First-principles data

Σ17 (334)[1-10] symmetric tilt grain boundary in bcc Mo
functional: r2SCAN
remark: this method missed its lab check
grain boundary energy (γgb): 1.998 J/m2
Vxs/A: 0.20 angstrom

ZnMe2 adsorbed on bare CoSi2(111), ending in a Si-Co-Si trilayer, coverage 0.91 per nm², intact
functional: r2SCAN+rVV10
remark: at best metastable, as a reacted form is lower in r2SCAN+rVV10
net Bader charge of the adsorbate: -0.03 e
work function change upon adsorption: -0.08 eV

W(110) (clean surface), reaction Hacac → acac* + H* (by O-H scission; Hacac = acetylacetone (enol)), 1.13 nm² cell
functional: r2SCAN+rVV10
qB(reacting H, TS) from Bader charge analysis: 0.07 e

individual Ni atom on an uncovered GaN(10-10) substrate
functional: transition-state theory on r2SCAN+rVV10
remark: this method missed its lab check on barriers; assumes that the spin changes freely along the path; functionals disagree on its spin
rate constant k_hop(25 °C) per path, second easiest direction: 5e-11 s⁻¹
rate constant k_hop(100 °C) per path, second easiest direction: 2.1e-06 s⁻¹
rate constant k_hop(250 °C) per path, second easiest direction: 0.39 s⁻¹
rate constant k_hop(400 °C) per path, second easiest direction: 320 s⁻¹

bare (100) face of TiN, tricarbonyl(trimethylenemethane)ruthenium adsorbed on a full inhibitor layer of acetic acid (bound by AcOH → C2H3O2* + ½ H2; 5.6 per nm²), less one molecule per cell,, 1.78 nm² cell, gas at 10 Pa
functional: transition-state theory on r2SCAN+rVV10
remark: not checked against measurements; with estimated vibrations
log10 θeq of the intact molecule at 250 °C, neglecting reactions: -3.2

NiCl2(10-14), reaction Ni* + 2 Cl* + 2 CO(g) → Ni vacancy + NiCl2(CO)2(g) at a top Ni atom (originally bonded to 5 Cl), 1.44 nm² cell
functional: RPBE//r2SCAN+rVV10
remark: not checked against measurements
total reaction energy per atom removed: -0.27 eV

gas-phase ligand substitution of TaI5 with SiH3N(CH3)2, giving Ta(N(CH3)2)I4 and releasing SiH3I
functional: PBE0-D3(BJ)//ωB97X-D3(BJ)
remark: not checked against measurements
Δ‡H at 298 K (singlet PES, referenced to separated reactants): 29.6 kJ mol⁻¹

GaN (P63mc) with Se on 1.39% of the N sites (6.1×10²⁰ cm⁻³), periodic array of neutral dopants, at the undoped r2SCAN lattice, no spin-orbit coupling
functional: TASK on r2SCAN geometries
remark: the same calculation in HSE06 missed its lab check
height of the Fermi level above the valence band top: 3.899 eV
upward shift of the absorption onset energy: 1.044 eV
electron optical effective mass: 0.365 m0
intraband plasma frequency: 1.52 eV

reaction of HF with the Si(OH)2O(SiH2O) ring (a cluster representing strained SiO2) in water that breaks the Si–O bond of Si(OH)2-O, 3 further explicit waters, etchant at 1 mol/L, associative path
functional: ωB97M-V/SMD//B3LYP-D4
remark: this method missed its lab check
electronic energy ΔE of the prereaction complex referenced to the free reactants: -38.2 kJ mol⁻¹
electronic energy of the first transition state (Si-F bond formation) relative to the separated reactants: -25.4 kJ mol⁻¹
electronic energy of the adduct intermediate relative to the separated reactants: -86.2 kJ mol⁻¹
electronic energy of TS2 (Si-O bond cleavage and H transfer) relative to the separated reactants: -77.3 kJ mol⁻¹
electronic energy of the post-reactive complex measured from the reactants at infinite separation: -157.8 kJ mol⁻¹

the gas-phase dissociative ionization e⁻ + CNMe → CH2NC + H⁺ + 2 e⁻, parent molecule: methyl isocyanide
functional: CCSD(T)//ωB97X-D3(BJ)
thermochemical threshold at 0 K: 17.67 eV

pristine anatase TiO2(101), ordered monolayer of the phosphonic acid C12H27O3P (R-PO(OH)2 → RPO3H* + H*, R = dodecyl, H* on a surface anion), 2.58 molecules per nm², 1 per cell
functional: BEEF-vdW on rev-vdW-DF2 geometries
remark: this kind of calculation missed its lab check; such changes were mostly too negative
change in work function after coating, taken as the vacuum-level step with band bending neglected: -1.30 eV

Cl on O's site in amorphous InGaZnO4 of low density (4.75 g/cm³), at an O site originally bonded to Ga at 1.83 Å, Zn at 2.00 Å, In at 2.06 Å, Fermi level at the conduction band minimum, against ½Cl2 and ½O2
functional: r2SCAN
remark: a learned potential made the glass; not checked against measurements; one site in one model
ΔEf (charge +1): 1.49 eV